MgVO3 in Cmcm by r²SCAN+U (remark: without scattering by spins) => lattice thermal conductivity along a at 600 K by the Boltzmann equation in r2SCAN+U 5.90 W/(m K), lattice thermal conductivity along b at 600 K by the Boltzmann equation in r2SCAN+U 4.46 W/(m K), lattice thermal conductivity along c at 600 K by the Boltzmann equation in r2SCAN+U 6.54 W/(m K), lattice thermal conductivity in its best direction at 600 K by the Boltzmann equation in r2SCAN+U 6.54 W/(m K), mean lattice thermal conductivity with one isotope of each element at 600 K by the Boltzmann equation in r2SCAN+U 5.65 W/(m K)